DFT results

InAsF6 [R-3] | r2SCAN+rVV10 | net moment: 0.00 μB/atom
OsP₄ [P2₁/c, No. 14] | r2SCAN meta-GGA | energy of formation: -0.46 eV/atom
SrFe₂AsN [Cmcm, No. 63] | r2SCAN meta-GGA | energy of formation: -0.62 eV/atom
Li₃Fe₅VF₁₈ [P321, No. 150] | r2SCAN+U | largest atomic moment: 4.08 μB | magnetisation: 0.76 T | lead of parallel spins over the best other order: -6 meV per magnetic atom
antifluorite K2O [Fm-3m] | r2SCAN meta-GGA | net moment: 0.00 μB/atom
double perovskite Tb₂NiMnO₆ | r2SCAN+U | energy of formation: -2.89 eV/atom
LiTaPt₂ [Cm, No. 8] | r2SCAN meta-GGA | net moment: 0.00 μB/atom
(POBr₃)₂(Br₂) [P1̄, No. 2] | r2SCAN+D4 | volume: 30.8 Å³/atom
Cs₂Li₂Al₃Cl₁₃ [P1, No. 1] | r2SCAN+rVV10 | energy of formation: -2.05 eV/atom
Rb₄Sr(O₂)₃ [P6̄, No. 174] | r2SCAN meta-GGA | net moment: 0.00 μB/atom
Lu2Hf3O9 [Cm] | r2SCAN meta-GGA | net moment: 0.00 μB/atom
KLi(N3)2 [C2/m] | r2SCAN meta-GGA | density: 1.84 g/cm³ | energy above competing phases: 72 meV/atom | cohesive energy: 4.03 eV/atom